{"compound": "monoclinic Ge2Nb2Ni(001) surface", "space_group": "C2/m, no. 12", "system": "film 8.2 angstroms in thickness", "method": "DFT-r2SCAN", "⟨d_NN⟩ [angstrom]": 2.466, "extent of the slab's atomic coordinates along the surface normal [angstrom]": 6.771, "minimum distance between any two atoms [angstrom]": 2.297}
{"compound": "monoclinic Mg3Se2Te(010) surface", "space_group": "Cc, no. 9", "system": "film 19.4 angstroms in thickness", "method": "MGGAC", "E_vac − E_CBM [eV]": 3.00}
{"compound": "monoclinic BaSe3Y2", "space_group": "C2/m, no. 12", "method": "DFT-r2SCAN", "density of states within about 0.4 eV of the Fermi energy [states/eV per atom]": 0.410}
{"compound": "La2MnZnN", "space_group": "P4/mmm", "system": "neutral N vacancy, 30-atom cell", "method": "DFT-r2SCAN", "density of states within about 0.4 eV of the Fermi energy [states/eV per atom]": 0.605, "net spin magnetisation per cell [μB]": 0.001, "maximum local spin moment [μB]": 3.528}
{"compound": "orthorhombic Fe4Ge2Sc3Si2", "space_group": "Immm, no. 71", "system": "neutral Sc antisite on the Ge site, 33-atom supercell", "method": "DFT-r2SCAN", "remark": "not the ground state", "density of states within about 0.4 eV of the Fermi energy [states/eV per atom]": 0.627, "spin polarization near E_F [%]": -28.61, "net spin magnetisation per cell [μB]": 22.96, "maximum local spin moment [μB]": 2.450}
{"compound": "tetragonal AgBa2IrN", "space_group": "P4/mmm, no. 123", "system": "neutral Ir-site vacancy, 30-atom supercell", "method": "DFT-PBEsol", "density of states within about 0.4 eV of the Fermi energy [states/eV per atom]": 0.467}
{"compound": "monoclinic AgBiSe3Sr", "space_group": "P21/m, no. 11", "method": "r2SCAN+D3(BJ)", "formation energy [eV/atom]": -0.99}
{"compound": "RbZnI3", "space_group": "C2/m", "system": "neutral I interstitial, 30-atom cell", "method": "DFT-PBEsol", "net spin magnetisation per cell [μB]": 1, "maximum local spin moment [μB]": 0.460}